First-principles data

crystal; symmetry; system; method; remark; result
MgIn2SbP; P63mc, No. 186; -; GGA-PBE; without LO-TO splitting; ω_max(Γ) 220 1/cm
MgZnSnO4; Imma, No. 74; P = 3 GPa; rigid-ion Morse (force field); -; mean atomic volume 11 A^3/atom
Al5PAs3Sb; Imm2, No. 44; biaxial ε_∥ = +2.4%, (001) plane; GFN1-xTB (tight binding); -; mean atomic volume 23 A^3/atom
Sb3GaPAs3; Pmm2, No. 25; -; GGA-PBEsol; without LO-TO splitting; ω_max(Γ) 291 1/cm
Mg5SSe2Te2; Imm2, No. 44; -; r²SCAN; doubtful; m_h* (harmonic average over directions) 0.771 m_0
4H-Ag; P63/mmc, No. 194; P63/mmc starting geometry; LDA; -; density of states within about 0.2 eV of the Fermi energy 0.280 states/eV per atom
CuGaOSe; Pmm2, No. 25; P = 2 GPa; PBE+D3(BJ); -; mean atomic volume 15 A^3/atom
Pb2CdAs2; Cmc21; +3% shear strain between [100] and [001]; rev-vdW-DF2; doubtful; effective mass of electrons 0.34 m_0
Ru3Ir2Co; C2/m, No. 12; biaxial ε_∥ = -1%, (100) plane; GGA-PBEsol; doubtful; largest on-site spin moment 0.122 Bohr magnetons
MnFe3Pt2Co2; Pmmm, No. 47; -; PET-OMat-S (machine-learned potential); without LO-TO splitting; ω_max(Γ) 252 1/cm
Cs4WSeO6; P3, No. 143; -; GGA-PBE; -; mean atomic volume 29 A^3/atom
GaAl6As6Bi; R3m, No. 160; -; optB88-vdW; -; density of states within about 0.4 eV of the Fermi energy 0.037 states/eV per atom